Computed values

dissociation step [Ca(C₂H₇O₇P₂)(H₂O)₅]⁺ = [Ca(C₂H₆O₇P₂)(H₂O)₅] + H⁺ (aqueous), ligand, in any protonation state: 1-hydroxyethane-1,1-diphosphonate by PBE0-D3(BJ)/SMD//B3LYP-D4 with no outer waters and a literature proton hydration energy (remark: the same calculation in ωB97M-V/SMD missed its lab check; the method's mean absolute error on like measurements is 4.1 log units) => acid dissociation constant (pKa) at 25 °C 1.3
Si on C's site near the interface of nitrided SiO2 on the polar faces of 4H-SiC, 0.4 Å into the 4H-SiC from interface 2, the C face, (000-1), of 4H-SiC against nitrided SiO2, at a site bonded to 1 O + 3 Si by HSE06 hybrid DFT (remark: one site in one model) => M_tot (spin) for charge state +1 1 Bohr magnetons, nearest-neighbour distance of the Si atom (Si–O), q = +1 1.590 angstrom, net atomic charge on the Si atom from IAO population analysis, charge state +1 0.55 e, highest Hirshfeld atomic spin density, on Si, q = +1 0.18 Bohr magnetons
silicon carbide (space group F4̄3m, cubic), B on C's site at the Si core of the Lomer edge dislocation, Burgers vector 1/2⟨110⟩, line along ⟨110⟩, glide plane (001), core structure: 5/7 ring, one defect per 12.3 Å of line by HSE06 on r²SCAN geometries (remark: not checked against measurements; the crystal between the cell's cores is strongly sheared) => most stable charge state at the dislocation core with the Fermi level at mid-gap -1 e, ground-state charge of the defect in bulk material away from the dislocation, EF at the middle of the band gap -1 e, core-site defect level (+1/0) above bulk Ev 0.42 eV, core-site defect level (0/-1) above bulk Ev 1.02 eV, ε(+1/0) − E_VBM in the bulk 0.13 eV, ε(0/-1) − E_VBM in the bulk 0.67 eV
h-boron nitride, C(B)-V(N) complex, at the measured lattice, charge -1, spin 1/2, about C1 symmetry, nucleus: N with 2 B at 1.47 to 1.56 Å and 1 C at 1.60 Å, 1.6 Å from the atom with the most spin by HSE06 hybrid DFT (remark: this charge is never the stable one) => ¹⁴N A-tensor eigenvalue of smallest magnitude 3.52 MHz, ¹⁴N A-tensor eigenvalue of intermediate magnitude -5.39 MHz, ¹⁴N hyperfine A-tensor eigenvalue with the largest absolute value -6.69 MHz, core polarisation term of the ¹⁴N isotropic HFCC -2.02 MHz
non-crystalline Ga-Zn oxide of metal composition Ga:Zn = 1:2, Zn atom (bonded to 4 O; 3.24 Å from the defect) at an O vacancy holding one H (charge -1; as H on metal; the missing O was bonded to 4 Zn; nearest metals Zn at 1.7 Å, Zn at 2.0 Å, Zn at 2.3 Å, Zn at 2.7 Å and Zn at 3.3 Å) by r2SCAN meta-GGA (remark: such values missed their lab check; a learned potential made the glass; it may ionize in a larger cell; metals trap two of the electrons, and in HSE06 such forms are almost never as stable as charge +1; includes a lasting rearrangement of the glass) => ⁶⁷Zn quadrupole coupling C_Q (eQV_zz/h) 28.4 MHz, asymmetry parameter η of the electric field gradient tensor 0.70
reaction Ni(Me-amd)2(g) + 3 chd(g) → Ni(s) + 3 C6H6(g) + 2 C2H4(g) + 4 HCN(g) + 6 H2(g), Me-amd: N,N'-dimethylacetamidinate, chd: 1,3-cyclohexadiene by CCSD(T) with measured sublimation enthalpies => change in enthalpy on reaction, ΔH, at 298 K 4.60 eV
α-cristobalite SiO₂(101) slab bearing 4.9 single silanols (≡Si-OH) per square nanometer of surface, band of the symmetric Si-C stretch of CH3 bonded to Si (mixed with the symmetric Si-O stretch of O bonded to two Si; one mode per cell) at the reacting site before the step O-SiMe3* + SiCl4 → O-SiCl3* + SiMe3Cl (earlier: SiMe3(NMe2) binds at O-H and loses NMe2 as HNMe2), slab model with a cell area of 1.6 nm² by rev-vdW-DF2 (remark: not checked against measurements; less sure, as it couples to atoms that were held) => integrated IR absorption intensity per cell, polarised along the surface normal 4.5 km/mol
SiH₃N(CH₃)₂* → SiH₂N(CH₃)₂* + H* on Cl-precovered, Si-terminated NiSi₂(111) (8.7 Cl/nm²), periodic surface cell of 1.15 square nanometres by r²SCAN+rVV10//rev-vdW-DF2 (remark: the same calculation in rev-vdW-DF2 missed its lab check on clean surfaces' barriers; the surface itself rearranges; the layer rearranges into a higher form than its reference, and a lower one may exist) => activation barrier relative to the adsorbed reactant 1.38 eV, saddle-point energy with respect to the gaseous reactant 1.00 eV